First-principles data

Ru4Y8N3 [P4mm, no. 99] was studied in r2SCAN+rVV10, where its formation energy equals -0.86 eV per atom.
Within DFT-r2SCAN, Al2SiCN2 [Imm2] is found to have a formation energy of -1.10 eV per atom.
Within DFT-r2SCAN, CdSbAsO6 [P312, no. 149] is found to have a formation energy of -1.46 eV per atom.
Within DFT-r2SCAN, Na5H5B6O14 [P-1] is found to have a formation energy of -2.08 eV per atom.
As measured, LiTaO3 (R3c) has a formation enthalpy of -1419.2 kJ/mol, or -2.9418 eV/atom (hexagonal, 298 K). Within DFT-PBEsol, ferroelectric lithium metatantalate [R3c, no. 161] is found to have a formation energy of -2.76 eV per atom.
Within r2SCAN+rVV10, lithium tetrahydridogallate [P2/c, no. 13] is found to have a formation energy of -0.12 eV per atom.
Within r2SCAN+U, Ga2ScFeO6 [R3, no. 146] is found to have a formation energy of -2.44 eV per atom.
Pt2HgPb3 [P-6m2] was studied in DFT-PBE, where its formation energy equals -0.13 eV per atom.
Within DFT (LDA), Au3K4Cs2S2 [Immm, no. 71] is found to have a formation energy of -0.70 eV per atom.
Within DFT-r2SCAN, KInC2O6 [Pbcn, no. 60] is found to have a formation energy of -1.71 eV per atom.
Within r2SCAN+rVV10, TcMoTe2 [P-6, no. 174] is found to have a formation energy of -0.26 eV per atom.
Within DFT-r2SCAN, NiCaGeH [P4/nmm, no. 129] is found to have a formation energy of -0.57 eV per atom.
Within DFT-PBEsol, AlPtSi [F-43m, no. 216] is found to have a formation energy of -0.76 eV per atom.
Within DFT-r2SCAN, Mn2KAsSe [I4mm, no. 107] is found to have a formation energy of -0.90 eV per atom.
Be4IBrF6 [Cm] was studied in DFT-PBE, where its formation energy equals -2.61 eV per atom.
Within r2SCAN+rVV10, Ca3AsP [R-3, no. 148] is found to have a formation energy of -1.30 eV per atom.